Computed values

Q: What does DD-r2SCANH with spin-orbit coupling give for monoclinic Ba2O5Y2 (C2/m)?
A: The excess of the least direct gap over the band gap by DD-r2SCANH is 0.17 eV.

Q: What does DD-r2SCANH with spin-orbit coupling give for tetragonal MgTa2O6 (magnesium ditantalate) (P42/mnm)?
A: The excess of the least direct gap over the band gap by DD-r2SCANH is 0.04 eV.

Task: estimate the DD-r2SCANH with spin-orbit coupling result for tetragonal O5Tl4W (I4).
Answer: excess of the least direct gap over the band gap by DD-r2SCANH 0.25 eV

Task: estimate the DD-r2SCANH with spin-orbit coupling result for tetragonal Cu2HfTe4Zn (P-42m).
Answer: excess of the least direct gap over the band gap by DD-r2SCANH 0.15 eV

Task: estimate the DD-r2SCANH with spin-orbit coupling result for CuCd2GaTe4 (I-4).
Answer: excess of the least direct gap over the band gap by DD-r2SCANH 0.00 eV

Q: What does DD-r2SCANH with spin-orbit coupling give for MoNS (R-3m)?
A: The excess of the least direct gap over the band gap by DD-r2SCANH is 0.06 eV.

Task: estimate the DD-r2SCANH with spin-orbit coupling result for triclinic HgO3V (P-1).
Answer: excess of the least direct gap over the band gap by DD-r2SCANH 0.18 eV

Q: What does DD-r2SCANH with spin-orbit coupling give for monoclinic CsS6Sn4Tl3 (P21)?
A: The excess of the least direct gap over the band gap by DD-r2SCANH is 0.00 eV.

Task: estimate the DD-r2SCANH with spin-orbit coupling result for orthorhombic CaMg2Sb2 (Fdd2).
Answer: excess of the least direct gap over the band gap by DD-r2SCANH 0.00 eV

Task: estimate the DD-r2SCANH result for Na2(N3)Cl (R-3m).
Answer: excess of the least direct gap over the band gap by DD-r2SCANH 0.02 eV

Task: estimate the DD-r2SCANH with spin-orbit coupling result for tetragonal BeTe (beryllium telluride) (P42/mnm).
Answer: excess of the least direct gap over the band gap by DD-r2SCANH 0.29 eV

Task: estimate the DD-r2SCANH with spin-orbit coupling result for orthorhombic LuHO (lutetium hydride oxide) (Pnma).
Answer: excess of the least direct gap over the band gap by DD-r2SCANH 0.68 eV

Q: What does DD-r2SCANH give for α-dilithium oxide?
A: The excess of the least direct gap over the band gap by DD-r2SCANH is 0.53 eV.

Q: What does DD-r2SCANH with spin-orbit coupling give for CsInTe2 (I4/mcm)?
A: The excess of the least direct gap over the band gap by DD-r2SCANH is 0.73 eV.

Q: What does DD-r2SCANH with spin-orbit coupling give for rhombohedral AsGaSeSi (R3m)?
A: The excess of the least direct gap over the band gap by DD-r2SCANH is 0.77 eV.

Task: estimate the DD-r2SCANH with spin-orbit coupling result for trigonal BSe3W (P3m1).
Answer: excess of the least direct gap over the band gap by DD-r2SCANH 0.20 eV